[harmonic transition-state theory on RPBE//rev-vdW-DF2] the reaction NO* → N* + O* on Ni-terminated δ-Ni2Si(100) (axes b < a < c): log10 of the rate constant of the forward reaction in s⁻¹ at 200 °C = -2.2, log10 of the rate constant of the forward reaction in s⁻¹ at 300 °C = 0.3, log10 of the rate constant of the forward reaction in s⁻¹ at 400 °C = 2.0, base-10 logarithm of the per-site reverse rate constant in s⁻¹ at 300 °C and unit coverages = -6.7
[r²SCAN+rVV10] non-crystalline HfO2, one He atom, site of lowest insertion energy in one supercell, nearest atom of the unperturbed glass 2.31 Å from its center, tightest contact He–O 2.39 Å (remark: not checked against measurements; a learned potential made the glass): dissolution energy (referenced to the free gas, negative if favorable) = 0.21 eV, ZPE term in the dissolution energy = 0.05 eV
[LDA] monoclinic (P21/c) Hf0.5Zr0.5O2 with La on 6.25% and Sc on 6.25% of cation sites and compensating vacancies on 3.12% of O sites, zero stress, one Hf14Zr14La2Sc2O62 special quasirandom structure (SQS): orientationally averaged static dielectric constant, clamped cell = 19.0, minimum principal value of the static relative permittivity tensor at fixed strain = 16.5, intermediate principal low-frequency dielectric constant at constant strain, ionic plus electronic = 19.3, largest principal static relative permittivity ε^S = 21.1
[rev-vdW-DF2//r²SCAN+rVV10] amorphous TiO2 surface with an OH density of 4.1 nm⁻², tetrakis(dimethylamido)hafnium adsorbed on a full inhibitor layer of bis(dimethylamino)dimethylsilane (bound by SiMe2(NMe2)2 + H* → SiC4H12N* + C2H7N; 2.0 per nm²), in-plane cell area 1.46 nm² (remark: not checked against measurements; one patch of a glass that a learned potential made): molecular ΔE_ads (negative for binding) = -0.75 eV
[r2SCAN] Rh on Ti's site in amorphous TiB2, mean over sites (remark: not checked against measurements; a learned potential made the glass; some hops differ from the host atom's; sites were chosen for an easy hop of the host's atom): vacancy binding energy, Eb, with a neighbouring Ti vacancy (positive if attractive) = -0.01 eV, relative activation energy for vacancy hopping vs Ti (barrier difference less binding) = -0.41 eV
[ωB97M-V without VV10//ωB97X-D3(BJ)] gaseous AlF, name: aluminium monofluoride: μ = 1.66 D
[PBEsol ΔSCF on r²SCAN+rVV10 geometries] hydroxyl-terminated wurtzite ZnO(0001) with bridging OH at a surface density of 5.6 nm⁻², Cl atom (in Cl3Zr; bonded to Zr) of the adsorbed product of the step O-H* + ZrCl4 → O-ZrCl3* + HCl, adsorbate coverage of 0.92 per nm² (remark: not checked against measurements; the slab has an unscreened polarization field; the product may have lower forms): Cl 2p3/2 core-level shift with respect to Zr-bound Cl in gaseous ZrCl4 = -4.16 eV
[PBEsol ΔSCF on r²SCAN+rVV10 geometries] pristine W(110), Cl atom (bonded to 3 W of the surface; one of 2 alike) of the adsorbed product of the step MoO2Cl* → MoO2* + Cl* (earlier: MoO2Cl2 dissociates at its bond to Cl), adsorbate coverage of 0.88 per nm² (remark: its lab check passed, but had no case like this; the product may have lower forms): Cl 2p3/2 binding energy (referenced to the Fermi level, calibrated to one measured line) = 199.69 eV